Simulation summary

Calculations on lead chlorobromide [Pnma] with HSE06 yield a computed E_gap of 4.34 eV.

With PBEsol with the coupling to phonons, we obtain for RuKAs [P4/nmm] a linear specific heat coefficient of 3.74 mJ/(mol K²).

Calculations on V2CS [P6_3/mmc] with r2SCAN yield a volume of 11.3 A^3/atom.

Calculations on Ir2Ru2NdB4 [P4_2] with r2SCAN+rVV10 yield a volume of 12.6 A^3/atom.

With rev-vdW-DF2, we obtain for GaBrCl2 [C2/m] a volume of 29.5 A^3/atom.

Calculations on CuDyOTe [P4/nmm] with r2SCAN yield a volume of 18.5 A^3/atom.

With PBEsol, we obtain for Cd3SrGe [I4mm] an ω_log of 10.2 meV and a product λ⟨ω²⟩ of EPC constant and mean square phonon frequency of 40 meV².

With HSE06, we obtain for Mn5CaAs4 [C2/m] a computed E_gap of 0.69 eV.